Simulation summary

When NaTl2 in No. 139 is calculated with derived from the RPA on formation and cohesion (on PBEsol's orbitals), the RPA formation energy of the compound per Tl atom is -0.14 eV.